{"compound": "organosilicate glass (SiCOH) with CH3/Si = 2/3 (Si27C18O45H54 model)", "system": "one Cl2 molecule, at one cell's bottleneck, centred 1.81 Å from the nearest atom of the undisturbed glass, closest contact Cl to H 2.61 Å", "method": "r2SCAN on r2SCAN+rVV10 geometries", "remark": "not checked against measurements; the glass is a bond-switching model; for the intact gas, which may also react with the glass; a lower path may be missing; the top is approximate, as no saddle converged", "barrier to permeation (highest point of the easiest path through the glass, relative to the free gas) [eV]": 1.08, "barrier to diffusion (highest point of the easiest path through the glass, relative to the lowest site) [eV]": 1.06}
{"compound": "wurtzite-structure ZnO containing 8.33 at.% sodium and 8.33 at.% indium relative to total cations", "system": "stress-free, one quasi-random Zn40Na4In4O48 cell", "method": "r2SCAN+rVV10", "remark": "this method missed its lab check", "optical permittivity perpendicular to c": 4.50, "optical permittivity along c": 4.54}
{"compound": "interstitial hydrogen near the SiO2/Si(111) heterointerface", "system": "0.1 Å into the amorphous SiO2 from interface 2, bonded to 2 Si at charge +1, bonded to 1 Si at charge -1", "method": "HSE06 hybrid DFT", "remark": "one site in one model; shallow levels aren't counted", "stable charge with the Fermi level at the VBM of Si [e]": 1, "stable charge with the Fermi level at the CBM of Si [e]": -1}
{"compound": "amorphous In-Ga-O with In:Ga = 1:1", "system": "O atom (bonded to 1 In and 3 Ga; 2.81 Å from the defect) at interstitial H (charge -1; as H on metal; nearest metals Ga at 1.5 Å, In at 1.9 Å, In at 3.1 Å, Ga at 3.2 Å and Ga at 3.2 Å)", "method": "HSE06 on r2SCAN geometries", "remark": "such values missed their lab check; a learned potential made the glass; usually not the lowest form at this charge", "quadrupole coupling C_Q of ¹⁷O [MHz]": -2.77}
{"compound": "baddeleyite-type HfO2", "system": "Cr_Hf defect, net spin 2 μB at charge 0 and 3 μB at charge -1", "method": "DD-r2SCAN", "remark": "such values missed their lab check", "vertical emission energy if radiative (electron capture at charge 0) [eV]": 3.64, "vertical photoionization energy (electron release from charge -1) [eV]": 6.02}
{"compound": "Os2Al3", "space_group": "I4/mmm", "system": "V_Al defect, site of multiplicity 2 and symmetry 4/mmm", "method": "RPBE + dilute-defect thermodynamics", "remark": "the same calculation in r2SCAN missed its lab check on diffusion in compounds; uses lower magnetic states in which it wasn't relaxed", "effective (Arrhenius) formation energy at 300 °C (stoichiometric crystal) [eV]": 3.47, "effective (Arrhenius) formation energy at 300 °C (0.2 at.% excess Al) [eV]": 3.99, "effective (Arrhenius) formation energy at 300 °C (0.2 at.% excess Os) [eV]": 2.96}
{"compound": "the gas-phase reaction Ti(SiCl3)(NMe2)3 → Ti(NMe2)3 + SiCl3", "method": "a collision-limit estimate on PBE0-D3(BJ)", "remark": "not checked against measurements", "log10 of an upper bound on the high-pressure rate constant in s⁻¹ (200 °C)": -11.0, "log10 of an upper bound on the high-pressure rate constant in s⁻¹ (300 °C)": -5.6, "log10 of an upper bound on the high-pressure rate constant in s⁻¹ (400 °C)": -1.8}
{"compound": "gas-phase dissociative ionization e⁻ + ZrCl3(OiPr) → ZrCl3⁺ + OiPr + 2 e⁻", "method": "ωB97M-V//ωB97X-D3(BJ)", "remark": "not checked against measurements", "thermochemical threshold energy at 0 K [eV]": 12.95}
{"compound": "atomic F adsorbed on fluorinated monoclinic ZrO2(001), with 7.5 bridging F per nm²", "system": "coverage 0.93 per nm²", "method": "rev-vdW-DF2//r2SCAN+rVV10", "remark": "not checked against measurements", "adsorption energy (negative if bound) [eV]": -2.22, "adsorption energy (against half a free F2 molecule) [eV]": -1.04}
{"compound": "Al3Li", "space_group": "Pm-3m", "system": "V_Li defect", "method": "DFT (PBEsol)", "remark": "the same calculation in r2SCAN missed its lab check on diffusion in compounds", "effective formation energy (stoichiometric crystal at 300 °C) [eV]": 0.66}
{"compound": "α-quartz SiO2", "space_group": "P3221", "system": "Bi on Si's site, in its lowest form at each charge", "method": "DD-r2SCAN", "remark": "not checked against measurements", "relaxation volume (charge 0) [Å³]": 20.6}
{"compound": "MoSi2(110) surface step SiClF2(a) → SiClF(a) + F(a) (tetragonal phase, Mo/Si-terminated)", "method": "rev-vdW-DF2", "F-Si distance in the transition state (breaking bond) [Å]": 2.82, "magnitude of the transition state's imaginary frequency (rigid slab) [cm-1]": 37, "net Bader charge on the adsorbate in the transition state [e]": -0.91, "zero-point correction to the forward barrier [eV]": -0.02}